ZnSc<sub>2</sub>GeO<sub>6</sub> in R3, +3.6% shear strain between [11-20] and [1-100] / PBEsol / lowest optical phonon at the zone centre (negative if imaginary) 103.1 cm⁻¹ / mean electronic relative permittivity 4.717 / long-wavelength refractive index (mean over directions) 2.172
potassium indium iodide K<sub>2</sub>InI<sub>5</sub> in C2 / CAM-B3LYP+SOC / lowest optical phonon at the zone centre (negative if imaginary) 22.45 cm⁻¹
ordered Mg<sub>0.2</sub>Cd<sub>0.8</sub>S<sub>0.4</sub>Te<sub>0.6</sub> in R3m / HSE06 / lowest optical phonon at the zone centre (negative if imaginary) 23.88 cm⁻¹
In2Al5As4Bi3 in R3m / PBEsol / lowest optical phonon at the zone centre (negative if imaginary) 16.36 cm⁻¹
Sn2HfGeN4 in Cm, +3% uniaxial strain along [010] / r2SCAN+D3(BJ)-ATM / lowest optical phonon at the zone centre (negative if imaginary) 82.13 cm⁻¹ / mean electronic relative permittivity 8.625 / long-wavelength refractive index (mean over directions) 2.937
MoP in P-6m2, +1.5% shear strain between [11-20] and [1-100] / PBEsol / lowest optical phonon at the zone centre (negative if imaginary) 410.0 cm⁻¹ / electron-phonon coupling constant λ 0.269 / electrons' mean free path at 300 K 11.18 nm
KLiBe2As2 in P-3m1 / PBEsol / lowest optical phonon at the zone centre (negative if imaginary) 80.91 cm⁻¹ / mean electronic relative permittivity 8.568 / long-wavelength refractive index (mean over directions) 2.927
Ti5Ni3 in P4/mmm / EAM (force field) / lowest optical phonon at the zone centre (negative if imaginary) 89.85 cm⁻¹
tantalum tungsten boride TaW<sub>2</sub>B<sub>6</sub> in R-3m / PBEsol / lowest optical phonon at the zone centre (negative if imaginary) 109.4 cm⁻¹
Ba2NiCd in R3m / HSE06 / lowest optical phonon at the zone centre (negative if imaginary) 44.08 cm⁻¹
indium gallium antimonide In<sub>5</sub>GaSb<sub>6</sub> in P3m1 / PBEsol / lowest optical phonon at the zone centre (negative if imaginary) 22.07 cm⁻¹ / mean lattice thermal conductivity at 300 K 7.954 W/(m K) / lattice thermal conductivity across the c axis at 300 K 8.306 W/(m K) / mean lattice thermal conductivity at 300 K with a single isotope of each element 7.995 W/(m K)
ordered Sn<sub>0.2</sub>Ge<sub>0.8</sub> in R3m, -1.6% uniaxial strain along [0001] / PBEsol / lowest optical phonon at the zone centre (negative if imaginary) 35.12 cm⁻¹